crystal	case	functional	remark	Rice-Wang change in work of separation per solute atom, solute at its most stable site on either fracture surface (negative if embrittling) [eV]
P at the Σ13 (510)[001] STGB in fcc Cu	1 solute atom per 0.98 nm²	DFT-PBEsol	only its sign in r2SCAN was checked against measurements	-0.71